With scalar-relativistic MP2, we obtain for an isolated neutral Nb–Pd atom pair (collision treated classically, repulsive wall only, lowest state found, as a function of relative translational energy) (remark: not checked against measurements; less sure, as one determinant describes the pair poorly) a diffusion cross section at 100 eV of 4.57 Å², a diffusion cross section at 300 eV of 3.04 Å², a diffusion cross section at 1000 eV of 1.79 Å² and a diffusion cross section at 3000 eV of 0.957 Å².